| compound | case | functional | remark | binding energy Eb of the molybdenum 3d5/2 level with respect to the Fermi energy after calibration to one experimental line [eV] | ΔBE(Mo 3d5/2) vs. the substrate peak [eV] |
|---|---|---|---|---|---|
| Mo(110), with half a layer of O in threefold hollows (2×1) | surface Mo atom (bonded to O and 10 Mo, and to S of the adsorbate; 1.1 Å below the adsorbate-free surface's top heavy atom) beside reacted MeSH (split into CH3S (on Mo) and H (on Mo)), coverage 0.89 per nm² | RPBE ΔSCF on r²SCAN+rVV10 geometries | its lab check passed, but had no case like this; other products may be lower | 228.07 | 0.17 |